With r2SCAN+rVV10 shifted to the HSE06 gap, we obtain for monoclinic C$_6$H$_{14}$CuN$_2$O$_5$ (C2/c) a long-wavelength refractive index of 1.58, an electronic contribution to the dielectric constant of 2.50, a real part of the complex refractive index at 589 nm of 1.60, a Δn (long-wavelength limit) of 0.130, a birefringence at 589 nm of 0.140 and an Abbe number of 60.

Calculations on Y3Sn2 (P4/mbm) with DFT (r2SCAN) yield an average QTAIM charge of Y of 1.32 e and an average QTAIM charge of Sn of -1.97 e.

Calculations on tetragonal MoSnV$_2$ (P4/mmm) with DFT (r2SCAN) yield an interband contribution to ε$_2$ at 3 eV of 23 and an interband contribution to ε$_2$ at 5 eV of 14.

Calculations on Th2PuO6 (P-3m1) with r2SCAN+U yield an absolute value of the spin moment μ$_S$ at the Pu site (SOC included) of 3.52 μ_B and a total spin moment (SOC included) of 3.86 μB per formula unit.

With DFT (r2SCAN), we obtain for Ca2RhGa12 (P4/mmm) a mean imaginary part of the interband dielectric function from 800 to 2500 nm of 35.

Calculations on orthorhombic CsCu$_5$Se$_3$ (Pmma) with DFT (r2SCAN) yield a m$_e$* of 0.41 m_0.

Calculations on orthorhombic CaFeInO$_4$ (Cmcm) with r2SCAN+U yield an average QTAIM atomic volume of Ca of 11.6 Å³, an average QTAIM atomic volume of Fe of 9.7 Å³, an average QTAIM atomic volume of In of 14.8 Å³ and an average QTAIM atomic volume of O of 15.5 Å³.

With DFT (r2SCAN), we obtain for hexagonal Al$_4$CaPd$_6$ (P-6m2) a 4d orbital population per Pd atom (occupied states) of 9.4, a barycentre of the filled part of the Pd 4d band referenced to the Fermi energy of -3.58 eV, a 3p orbital population per Al atom (occupied states) of 2.1 and a barycentre of the filled part of the Al 3p band referenced to the Fermi energy of -3.54 eV.

With r2SCAN+rVV10, we obtain for monoclinic C$_2$H$_2$BF$_3$IN (P2$_1$/c) a formation energy of -1.16 eV atom⁻¹.

With DFT (r2SCAN), we obtain for Ag2Cl2F (Cc) a shortest Ag–F distance of 2.21 Å and a shortest Ag–Cl distance of 2.51 Å.

With DFT (r2SCAN), we obtain for cubic Cu$_3$Ni (Pm-3m) a zz component of the Ni electric-field-gradient tensor in its principal axis system of 0.00 ×10²¹ V/m², a zz component of the Cu electric-field-gradient tensor in its principal axis system of 1.54 ×10²¹ V/m², an EFG asymmetry parameter η at the Cu site of 0.00, a magnitude of the Cu quadrupole coupling constant of 8.21 MHz and a maximum copper nuclear quadrupole resonance (NQR) frequency of 4.11 MHz.

With DFT (r2SCAN), we obtain for YCrC2 (P63/mmc) a volume per atom of 12.0 Å3/atom.

Calculations on monoclinic Au$_2$GeNiO$_4$ (P2/m) with r2SCAN+U yield a shortest Ge–O distance of 1.86 Å, a shortest Ni–O distance of 2.05 Å and a shortest Au–O distance of 2.09 Å.

With r2SCAN+rVV10, we obtain for monoclinic Cl$_5$InPbZn (C2/c) a formation energy of -1.28 eV atom⁻¹.

Calculations on tetragonal CdCl$_6$FeTl$_2$ (P4mm) with r2SCAN+U+rVV10 shifted to the HSE06 gap yield a long-wavelength refractive index of 2.00, an electronic contribution to the dielectric constant of 4.01, a real part of the complex refractive index at 589 nm of 2.06, a Δn (long-wavelength limit) of 0.018, a birefringence at 589 nm of 0.023 and an Abbe number of 24.

With DFT (r2SCAN), we obtain for RaPdO2 (Cmcm) an electron DOS mass m$_{de}$ of 4.7 m_0, an effective density of states for electrons at T = 300 K of 2.5e+20 cm⁻³, an energy separation to the next conduction band of 0.27 eV, an effective hole mass of 1.0 m_0, a hole DOS mass m$_{dh}$ of 3.3 m_0 and a N$_V$ (300 K) of 1.5e+20 cm⁻³.

Calculations on NaCl-type LaSe with r2SCAN+rVV10 yield a 5d orbital population per La atom (occupied states) of 2.1, a 4f orbital population per La atom (occupied states) of 0.2, a barycentre of the filled part of the La 4f band referenced to the Fermi energy of -2.22 eV, a 4p orbital population per Se atom (occupied states) of 4.4 and a barycentre of the filled part of the Se 4p band referenced to the Fermi energy of -4.47 eV.

With DFT (r2SCAN), we obtain for La4IrSn8 (Pmm2) (remark: metallic, and in good metals electrons carry most of the heat) a ratio of bulk to shear moduli (K/G) of 1.88, a speed of longitudinal sound waves of 3.60 km/s, a transverse sound velocity of 2.01 km/s, a Debye sound velocity v$_D$ of 2.24 km/s, a Debye temperature (Θ$_D$) of 218 K and a κ$_L$,min of 0.45 W/m-K.

Calculations on low-temperature argyrodite ILi$_6$PS$_5$ with DFT (r2SCAN) yield an effective hole mass along the crystallographic c axis of 1.7 m_0, a hole effective mass along a* of 2.8 m_0 and a hole eff. mass (b direction) of 3.3 m_0.

Calculations on orthorhombic GaO$_3$Pr with GW (G₀W₀@r2SCAN) (remark: 4f levels left out) yield a computed min. direct gap of 6.08 eV, a Z factor at the valence band edge of 0.78 and a quasiparticle weight at the conduction band minimum of 0.84.

Calculations on C14H11NO2 (P-1) with r2SCAN+rVV10 yield a 2p orbital population per N atom (occupied states) of 3.5 and a centroid of the occupied N 2p PDOS (E$_{VBM}$ = 0) of -3.55 eV.

Calculations on tetragonal Mg$_4$Pd$_5$Zr (P4/mmm) with DFT (r2SCAN) yield an average QTAIM charge of Mg of 1.58 e, an average QTAIM charge of Zr of 1.46 e and an average QTAIM charge of Pd of -1.56 e.

Calculations on orthorhombic As$_4$K$_7$Nb (Pmn2$_1$) with r2SCAN+rVV10 yield an electron DOS mass m$_{de}$ of 7.2 m_0, an effective density of states for electrons at T = 300 K of 4.8e+20 cm⁻³, an energy separation to the next conduction band of 0.00 eV, an effective hole mass of 6.0 m_0, a hole DOS mass m$_{dh}$ of 8.8 m_0 and a N$_V$ (300 K) of 6.5e+20 cm⁻³.

With DFT (r2SCAN), we obtain for rhombohedral Ag$_2$BaLa$_2$Sn$_2$ (R-3m) a zz component of the Ba electric-field-gradient tensor in its principal axis system of -0.94 ×10²¹ V/m², an EFG asymmetry parameter η at the Ba site of 0.00, a magnitude of the Ba quadrupole coupling constant of 5.35 MHz, a maximum barium nuclear quadrupole resonance (NQR) frequency of 2.68 MHz, a zz component of the La electric-field-gradient tensor in its principal axis system of -1.28 ×10²¹ V/m² and an EFG asymmetry parameter η at the La site of 0.00.